{"compound": "Ca4AuBi2", "space_group": "R-3m", "method": "r²SCAN+rVV10", "resistivity times mean free path along worst axis [×10⁻¹⁶ Ω m²]": 31.6}
{"compound": "CrSe3", "space_group": "P21/m", "method": "r²SCAN+rVV10", "mean spins with what they induce (Cr) [μB]": 2}
{"compound": "C5H5AlBr3N", "space_group": "P21/c", "method": "r²SCAN+rVV10", "mean Bader basin volume (N) [Å³]": 14.1, "mean Bader basin volume (H) [Å³]": 6.3, "mean Bader basin volume (Al) [Å³]": 4.9, "mean Bader basin volume (C) [Å³]": 11.2, "mean Bader basin volume (Br) [Å³]": 42.2}
{"compound": "VCo", "space_group": "Pm-3m", "method": "r²SCAN with spin–orbit coupling", "orbital moments (spins along a, V) [μB]": 0.005, "orbital moments (spins along a, Co) [μB]": 0.041}